Calculated properties

Calculations on half-Heusler TiFeSb with r2SCAN yield a largest atomic moment of 2.04 μB, a magnetisation of 0.21 T and a size of the spin polarisation at Fermi level of 84 %.